formula	symmetry	case	functional	remark	result
VRu4Si3	P4/mmm	neutral Ru-on-V antisite, 32-atom cell	PBEsol+DMFT	-	largest long-lived d-shell local moment in the paramagnetic state 0.990 μ_B; largest unscreened (instantaneous) d-shell local moment 1.974 μ_B
Co2PtNi2(110) surface	#139	3.6-Å-thick slab	PBEsol+DMFT	-	largest long-lived d-shell local moment in the paramagnetic state 1.603 μ_B; largest unscreened (instantaneous) d-shell local moment 1.875 μ_B; quasiparticle mass enhancement 5.065
FeRuCoNi	#69	-	PBEsol+DMFT	-	largest long-lived d-shell local moment in the paramagnetic state 1.891 μ_B; largest unscreened (instantaneous) d-shell local moment 2.418 μ_B
Pd3Ni5	#166	-	PBEsol+DMFT	-	largest long-lived d-shell local moment in the paramagnetic state 0.653 μ_B; largest unscreened (instantaneous) d-shell local moment 1.067 μ_B
Pt5Ni4	#139	-	PBEsol+DMFT	-	largest long-lived d-shell local moment in the paramagnetic state 0.357 μ_B; largest unscreened (instantaneous) d-shell local moment 1.067 μ_B; quasiparticle mass enhancement 1.652
Co2AlSi2	#164	molybdenum-on-cobalt substitution (Mo_Co), 16.7% Mo-doped	PBEsol+DMFT	-	largest long-lived d-shell local moment in the paramagnetic state 0.155 μ_B; largest unscreened (instantaneous) d-shell local moment 1.691 μ_B
HfCrAl4	Pmma	-	PBEsol+DMFT	-	largest long-lived d-shell local moment in the paramagnetic state 1.240 μ_B; largest unscreened (instantaneous) d-shell local moment 2.301 μ_B
alpha-Sr2VO4	I4/mmm	Sc substituting for V, 1 in 5	PBEsol+DMFT	-	largest long-lived d-shell local moment in the paramagnetic state 0.575 μ_B; largest unscreened (instantaneous) d-shell local moment 1.518 μ_B
BaMo2F8	#71	-	PBEsol+DMFT	not the ground state	largest long-lived d-shell local moment in the paramagnetic state 2.883 μ_B; largest unscreened (instantaneous) d-shell local moment 2.974 μ_B
cinnabar-type mercuric selenide	-	molybdenum-on-mercury substitution (Mo_Hg), 1 out of 12	PBEsol+DMFT	-	largest long-lived d-shell local moment in the paramagnetic state 2.435 μ_B; largest unscreened (instantaneous) d-shell local moment 2.788 μ_B
layered perovskite distrontium ruthenate	-	-	PBEsol+DMFT	-	largest long-lived d-shell local moment in the paramagnetic state 0.844 μ_B; largest unscreened (instantaneous) d-shell local moment 1.735 μ_B; quasiparticle mass enhancement 1.941
TiTaIn2	#123	-	PBEsol+DMFT	-	largest long-lived d-shell local moment in the paramagnetic state 0.426 μ_B; largest unscreened (instantaneous) d-shell local moment 1.690 μ_B; quasiparticle mass enhancement 1.317
MnNiF6	#148	tin-on-manganese substitution (Sn_Mn), 1 out of 4	PBEsol+DMFT	-	largest long-lived d-shell local moment in the paramagnetic state 2.957 μ_B; largest unscreened (instantaneous) d-shell local moment 3.078 μ_B
ScNiPt3Au	#160	-	PBEsol+DMFT	-	largest long-lived d-shell local moment in the paramagnetic state 0.233 μ_B; largest unscreened (instantaneous) d-shell local moment 1.047 μ_B; quasiparticle mass enhancement 1.310
CrRh3	Pm-3m	(311) surface, 4.5 Å film	PBEsol+DMFT	-	largest long-lived d-shell local moment in the paramagnetic state 0.907 μ_B; largest unscreened (instantaneous) d-shell local moment 2.259 μ_B; quasiparticle mass enhancement 1.452
alpha-strontium metasilicate	-	copper-on-silicon substitution (Cu_Si) (site 2 of 2), 1 out of 6	PBEsol+DMFT	-	largest long-lived d-shell local moment in the paramagnetic state 0.178 μ_B; largest unscreened (instantaneous) d-shell local moment 0.824 μ_B
Ti3Cr2C2N3	#166	neutral nitrogen vacancy (V_N) (next to 3 Cr and 3 Ti), supercell of 40 atoms	PBEsol+DMFT	-	largest long-lived d-shell local moment in the paramagnetic state 2.060 μ_B; largest unscreened (instantaneous) d-shell local moment 2.616 μ_B
K2FeCuC6N6	#2	-	PBEsol+DMFT	-	largest long-lived d-shell local moment in the paramagnetic state 0.731 μ_B; largest unscreened (instantaneous) d-shell local moment 0.891 μ_B
perovskite YTiO3	#62	sulfur-on-oxygen substitution (S_O) (4-fold site), 1 out of 24	PBEsol+DMFT	-	largest long-lived d-shell local moment in the paramagnetic state 0.893 μ_B; largest unscreened (instantaneous) d-shell local moment 1.363 μ_B
Ta5VCN5	#156	-	PBEsol+DMFT	-	largest long-lived d-shell local moment in the paramagnetic state 0.065 μ_B; largest unscreened (instantaneous) d-shell local moment 1.689 μ_B
HfIrCoZn	#216	-	PBEsol+DMFT	-	largest long-lived d-shell local moment in the paramagnetic state 0.144 μ_B; largest unscreened (instantaneous) d-shell local moment 1.416 μ_B; quasiparticle mass enhancement 1.284
cesium copper tribromide	#139	neutral copper vacancy (V_Cu) (4-fold site), supercell of 30 atoms	PBEsol+DMFT	-	largest long-lived d-shell local moment in the paramagnetic state 0.035 μ_B; largest unscreened (instantaneous) d-shell local moment 0.436 μ_B
MnSb4Se7	#12	neutral selenium vacancy (V_Se) (next to 1 Mn and 3 Sb), supercell of 36 atoms	PBEsol+DMFT	not the ground state	largest long-lived d-shell local moment in the paramagnetic state 4.794 μ_B; largest unscreened (instantaneous) d-shell local moment 4.816 μ_B
Pt4Ni3	#146	neutral nickel vacancy (V_Ni), supercell of 28 atoms	PBEsol+DMFT	-	largest long-lived d-shell local moment in the paramagnetic state 0.402 μ_B; largest unscreened (instantaneous) d-shell local moment 1.066 μ_B
Ni3Bi2Se2	#199	phosphorus-on-selenium substitution (P_Se), 1 out of 8	PBEsol+DMFT	-	largest long-lived d-shell local moment in the paramagnetic state 0.044 μ_B; largest unscreened (instantaneous) d-shell local moment 0.977 μ_B
HfMnInS3	#63	-	PBEsol+DMFT	not the ground state	largest long-lived d-shell local moment in the paramagnetic state 3.757 μ_B; largest unscreened (instantaneous) d-shell local moment 3.869 μ_B
MnBiVO5	#1	copper-on-manganese substitution (Cu_Mn), 1 out of 4	PBEsol+DMFT	-	largest long-lived d-shell local moment in the paramagnetic state 4.818 μ_B; largest unscreened (instantaneous) d-shell local moment 4.837 μ_B
CrRu5Al4(110) surface	#123	4.2-Å-thick slab	PBEsol+DMFT	-	largest long-lived d-shell local moment in the paramagnetic state 2.039 μ_B; largest unscreened (instantaneous) d-shell local moment 2.802 μ_B
Cu2ZnO3	#59	-	PBEsol+DMFT	-	largest long-lived d-shell local moment in the paramagnetic state 0.848 μ_B; largest unscreened (instantaneous) d-shell local moment 0.937 μ_B
TiPd2Sn	-	thin film exposing the (100) face, ~8 Å slab cut parallel to {110} of the tetragonal parent structure, with Rh occupying the outermost Pd sites	PBEsol+DMFT	-	largest long-lived d-shell local moment in the paramagnetic state 0.770 μ_B; largest unscreened (instantaneous) d-shell local moment 1.727 μ_B; quasiparticle mass enhancement 1.469
BaPd2InGe(100) surface	#129	9.0-Å-thick slab	PBEsol+DMFT	-	largest long-lived d-shell local moment in the paramagnetic state 0.019 μ_B; largest unscreened (instantaneous) d-shell local moment 0.704 μ_B; quasiparticle mass enhancement 1.007
Pd2Co8Ni	#12	-	PBEsol+DMFT	-	largest long-lived d-shell local moment in the paramagnetic state 1.270 μ_B; largest unscreened (instantaneous) d-shell local moment 1.770 μ_B; quasiparticle mass enhancement 3.282